Compound & Space group & Method & Result \\
\hline
La$_{2}$Co$_{3}$CuAs$_{4}$ & P$\bar{4}$m2, tetragonal & DFT-r2SCAN & mean Bader charge on lanthanum atoms 1.55 e; mean Bader charge on cobalt atoms -0.05 e; mean Bader charge on copper atoms 0.03 e; mean Bader charge on arsenic atoms -0.74 e \\
LaAgO$_{2}$ & R$\bar{3}$m, rhombohedral & DFT-r2SCAN & mean Bader charge on silver atoms 0.44 e; mean Bader charge on lanthanum atoms 2.13 e; mean Bader charge on oxygen atoms -1.29 e \\
Ca$_{2}$Ir$_{4}$GaSi$_{3}$ & P$\bar{4}$m2, tetragonal & DFT-r2SCAN & mean Bader charge on calcium atoms 1.43 e; mean Bader charge on iridium atoms -1.68 e; mean Bader charge on gallium atoms 0.60 e; mean Bader charge on silicon atoms 1.08 e \\
ScHf$_{2}$In$_{3}$ & P4/mmm, tetragonal & DFT-r2SCAN & mean Bader charge on scandium atoms 1.21 e; mean Bader charge on hafnium atoms 0.80 e; mean Bader charge on indium atoms -0.93 e \\
Ba$_{6}$As$_{2}$PN & P2$_{1}$/c, monoclinic & r2SCAN+rVV10 & mean Bader charge on barium atoms 1.25 e; mean Bader charge on arsenic atoms -1.88 e; mean Bader charge on phosphorus atoms -1.88 e; mean Bader charge on nitrogen atoms -1.89 e \\
ZrNiRhAu & Pmmm, orthorhombic & DFT-r2SCAN & mean Bader charge on zirconium atoms 1.76 e; mean Bader charge on nickel atoms -0.19 e; mean Bader charge on rhodium atoms -0.69 e; mean Bader charge on gold atoms -0.88 e \\
AlOF & Pnma & DFT-r2SCAN & mean Bader charge on aluminum atoms 2.60 e; mean Bader charge on oxygen atoms -1.69 e; mean Bader charge on fluorine atoms -0.91 e \\
LaPdAuZn & R3m & DFT-r2SCAN & mean Bader charge on lanthanum atoms 1.61 e; mean Bader charge on palladium atoms -0.85 e; mean Bader charge on gold atoms -1.03 e; mean Bader charge on zinc atoms 0.27 e \\
Pb$_{5}$GeCl$_{12}$ & C2/m, monoclinic & r2SCAN+rVV10 & mean Bader charge on lead atoms 1.33 e; mean Bader charge on germanium atoms 1.19 e; mean Bader charge on chlorine atoms -0.66 e \\
Ni$_{5}$As$_{4}$ & C2/m, monoclinic & DFT-r2SCAN & mean Bader charge on nickel atoms 0.11 e; mean Bader charge on arsenic atoms -0.14 e \\
La$_{2}$AuP$_{2}$O & C2/m, monoclinic & DFT-r2SCAN & mean Bader charge on lanthanum atoms 1.86 e; mean Bader charge on gold atoms -0.51 e; mean Bader charge on phosphorus atoms -0.93 e; mean Bader charge on oxygen atoms -1.35 e \\
NiRh$_{2}$Ir & Pmmm, orthorhombic & DFT-r2SCAN & mean Bader charge on nickel atoms 0.23 e; mean Bader charge on rhodium atoms -0.03 e; mean Bader charge on iridium atoms -0.16 e \\